DFT results

1. CuZn(SeO3)2 (P21/c): DFT-r2SCAN C11 101 GPa, C12 27.3 GPa, C13 47.1 GPa, C22 129 GPa, C23 43.3 GPa, C33 124 GPa
2. Sr3LaV4O12 (I4/m): r2SCAN+U C16 3.6 GPa
3. Ca5ZnO6 (C2/m, monoclinic): DFT-r2SCAN C11 225 GPa, C12 78.1 GPa, C13 71.8 GPa, C22 220 GPa, C23 71.6 GPa, C33 229 GPa
4. Zn2Si2SbAs3 (C2, monoclinic): DFT-r2SCAN C46 0.6 GPa
5. Sr2PdPt3 (R-3m): DFT-r2SCAN C11 201 GPa, C12 91.3 GPa, C13 80.1 GPa, C33 181 GPa, C44 42.4 GPa, C14 6.8 GPa
6. V3P2 (P4/m): DFT-r2SCAN C16 15.6 GPa
7. Ag3CuF6 (P21/c): DFT-r2SCAN C11 89.8 GPa, C12 80.6 GPa, C13 65.0 GPa, C22 99.0 GPa, C23 68.7 GPa, C33 96.6 GPa
8. La3Mg7Rh4 (C2/m, monoclinic): DFT-r2SCAN C46 10.2 GPa